Calculated properties

| compound | system | functional | remark | decrease in IR intensity per cell (single-line equivalent, matched by peak height) [km/mol] |
|---|---|---|---|---|
| amorphous SiO2 with 4.1 OH per nm² | loss peak (mostly the O-H stretch of OH bonded to Si) in the infrared difference spectrum (after less before, reacting groups only, field normal to the surface, 20 cm-1 line width) of the step O-H* + SiH3(NiPr2) → O-SiH3* + HNiPr2, 1.5 nm² cell | r2SCAN+rVV10 | not checked against measurements; one small patch, and a learned potential made the glass; the product may have lower forms | 110 |
| hydroxyl-terminated monoclinic HfO2(-111) with 2.3 terminal and 2.3 bridged OH per nm² | loss peak (mostly the O-H stretch of hydrogen-bonded OH bonded to two Hf) in the infrared difference spectrum (after less before, reacting groups only, field normal to the surface, 20 cm-1 line width) of the step O-H* + Hf(OMe)4 → O-Hf(OMe)3* + MeOH, lateral cell size 1.3 nm² | r2SCAN+rVV10 | not checked against measurements; the product may have lower forms | 74 |
| (NH2 + H)/Si(100)-(2×1) with one pair on every dimer and all pairs oriented alike along the row | loss peak (mostly the antisymmetric N-H stretch of NH2 bonded to Si) in the infrared difference spectrum (after less before, reacting groups only, field normal to the surface, 20 cm-1 line width) of the step N-H* + HfCl4 → N-HfCl3* + HCl, lateral cell size 1.2 nm² | r2SCAN+rVV10 | not checked against measurements; this method's intensities are noisy on Si and Ge, and weak ones by twofold or more; the product may have lower forms | 2.4 |